Simulation summary

Task: estimate the r²SCAN result for Ni1 Zn4(121) surface (I4/m) (nonmagnetic calculation).
Answer: vacuum work function 4.67 eV

Task: estimate the r²SCAN result for Re1 W3(310) surface (Pm-3n).
Answer: vacuum work function 4.61 eV